First-principles data

Q: What does r2SCAN meta-GGA give for Ba2GaGeZn2 (P-6m2)?
A: The density is 5.37 g/cm³, the energy above competing phases is 34 meV/atom and the states at Fermi level is 0.41 per eV per atom.

Q: What does r2SCAN meta-GGA give for Fe2Pd3Pt3 (Pmmm)?
A: The volume is 14.5 Å³/atom.